At the MACE-MPA-0 (machine-learned potential) level, Pb3Sn3SeS5 (Cm, #8) (+1.5% (100) biaxial strain) (remark: without LO-TO splitting) shows a maximum zone-center phonon frequency (no LO-TO splitting) of 224 cm⁻¹.